DFT results

## inward transport of phosphorus atoms at the (111)-oriented rhodium surface, 1.8 P atoms/nm², from its most stable site on the surface to that 2.15 to 4.3 Å deep
BEEF-vdW + harmonic transition-state theory on rescaled rev-vdW-DF2 geometries and vibrations results
remark: not checked against measurements; the saddle leads to a state with a displaced host atom
common logarithm of the first-order rate constant (s⁻¹) at 200 °C: -22.3
common logarithm of the first-order rate constant (s⁻¹) at 300 °C: -16.2
common logarithm of the first-order rate constant (s⁻¹) at 400 °C: -11.9